First-principles data

Compound, Space group, System, Method, Remark, ²⁹Si Fermi contact term [MHz], ²⁹Si dipolar hyperfine coupling T (A∥ = a_iso + 2T) [MHz]
Si, -, "nearest-neighbor B_Si–Co_i pair, charge 0, spin 1, about C3v symmetry, nucleus: Si with 4 Si at 2.35 to 2.37 Å, 4.63 Å from the atom with the most spin, mean of 3 alike", r2SCAN on HSE06 geometries, the isotropic part lacks core polarization, -5.99, -0.89
Si2N2O, Cmc21, "Al on Si's site next to a vacancy of N, charge +1, spin 1/2, about C1 symmetry, nucleus: Si with 1 O at 1.59 Å and 2 N at 1.69 Å, 3.12 Å from the atom with the most spin", PBEsol on HSE06 geometries, this charge is never the stable one; not fully relaxed; the isotropic part lacks core polarization, -151, -18.3
4H-SiC, P63mc, "vacancy of C next to a vacancy of C, 4H polytype, charge -1, spin 1/2, on the quasi-cubic site of C and the quasi-cubic site of C, about C1 symmetry, nucleus: Si with 2 C at 2.14 to 2.16 Å and 3 Si at 2.33 to 2.45 Å, 3.91 Å from the atom with the most spin", HSE06, the isotropic part lacks core polarization, -68.1, -1.14
beta-Si3N4, -, "nearest-neighbor Al_Si–Vac_N pair, charge +1, spin 1/2, on the N site with 3 Si at a mean 1.73 Å, about Cs symmetry, nucleus: Si with 4 N at 1.72 to 1.76 Å, 2.97 Å from the atom with the most spin, mean of 2 alike", DD-PBE0 on HSE06 geometries, this charge is never the stable one; the isotropic part lacks core polarization, -6.88, -0.46
zinc blende SiGe, -, "nearest-neighbor P_Ge–Vac_Si pair, an ordered alloy, charge -2, spin 1/2, about Cs symmetry, nucleus: Si with 4 Ge at 2.40 to 2.42 Å, 6.32 Å from the atom with the most spin, mean of 2 alike", PBEsol on HSE06 geometries, the isotropic part lacks core polarization, -10.9, -1.98
alpha-quartz SiO2, No. 154, "nearest-neighbor Hf_Si–O_i pair, charge -1, spin 1/2, about C1 symmetry, nucleus: Si with 4 O at 1.59 to 1.63 Å, 2.96 Å from the atom with the most spin", HSE06, the isotropic part lacks core polarization, 1.24, -0.42
InGaZnO4, No. 10, "nearest-neighbor Si_Ga–F_i pair, Ga and Zn ordered in rows, charge +1, spin 1/2, about C1 symmetry, nucleus: Si with 4 O at 1.64 to 1.68 Å, part of the defect, 4.23 Å from the atom with the most spin", PBEsol on HSE06 geometries, "a lower, rearranged state exists; the isotropic part lacks core polarization", 0.25, -0.14